Crystal & Space group & Case & Method & Lowest optical phonon frequency at Γ (imaginary shown as negative) [1/cm] \\
\hline
A15 OsMo3 & - & - & r2SCAN meta-GGA & 88.43 \\
Ga2PdLi & Fm-3m & +2.4% biaxial strain in the (001) plane & r2SCAN meta-GGA & 136.1 \\